Calculated properties

1. intermetallic SrTiPt2Ga [#119], -1% biaxial strain in the (001) plane: HSE06 (remark: without LO-TO splitting) ω_max(Γ) 240 1/cm